{"formula": "the reaction Ir(C2H4)2(acac)* → Ir(C2H4)(acac)* + C2H4* on Ir(111) precovered with 5.0 C2H5 per nm²", "case": "1.61 nm² cell, acac: acetylacetonate", "xc": "harmonic transition-state theory on rev-vdW-DF2", "remark": "this method missed its lab check on clean surfaces' barriers; any barrier to entering the layer is left out; DFT didn't follow the whole path; may be too fast, as any rise to the separated fragments isn't counted", "log10 of the reaction probability per collision from the gas (300 °C, if the layer doesn't block it)": -14.7}
{"formula": "conversion of surface-bound (CH3)3CNH2 to surface-bound CH3C(CH2)(CH3)NH2 and one H adatom on Rh(111) with acac preadsorbed at an areal density of 1.9 nm⁻²", "case": "1.57 nm² cell, acac: acetylacetonate", "xc": "harmonic transition-state theory on RPBE//rev-vdW-DF2", "remark": "any barrier to entering the layer is left out; may be too fast, as any rise to the separated fragments isn't counted", "log10 of the reaction probability per collision from the gas (300 °C, if the layer doesn't block it)": -14.0}
{"formula": "bond-breaking step HCOOH* → COOH* + H* on oxygen-precovered ruthenium (0001), 5.9 O nm⁻²", "case": "simulation cell of 1.02 nm² in the surface plane", "xc": "harmonic transition-state theory on rev-vdW-DF2", "remark": "this method missed its lab check on clean surfaces' barriers; the barrier may be too high, as the path starts above the reactants' lowest state; any barrier to entering the layer is left out", "log10 of the reaction probability per collision from the gas (300 °C, if the layer doesn't block it)": -2.4}
{"formula": "the reaction CH3OH* → CH3O* + H* on Mo(321) precovered with 1.8 acac per nm²", "case": "1.67 nm² cell, acac: acetylacetonate", "xc": "harmonic transition-state theory on r2SCAN+rVV10//rev-vdW-DF2", "remark": "the same calculation in rev-vdW-DF2 missed its lab check on clean surfaces' barriers; the layer has a lower arrangement that the search missed; any barrier to entering the layer is left out", "log10 of the reaction probability per collision from the gas (300 °C, if the layer doesn't block it)": 0.0}
{"formula": "reaction Ru(C6H6)(chd)* → Ru(C6H6)* + chd* on Al-terminated RuAl(100) precovered with 6.2 CH3 per nm²", "case": "1.61 nm² cell, chd: 1,3-cyclohexadiene", "xc": "harmonic transition-state theory on RPBE//rev-vdW-DF2", "remark": "the path may rise further; only an estimate, as no saddle converged; may be too fast, as any rise to the separated fragments isn't counted; further bonds break past the saddle", "log10 of the reaction probability per collision from the gas (300 °C, if the layer doesn't block it)": -61.5}